DFT results

Crystal & System & Method & Remark & (+/-) thermodynamic transition level above the valence band edge [eV] & (+/-) thermodynamic transition level below the conduction band edge [eV] \\
\hline
monoclinic HfO2 & P-on-Hf substitution (P_Hf) & r2SCAN with HSE06 band edges & the host's gap may be too narrow; this method missed its lab check & 3.04 & 2.64 \\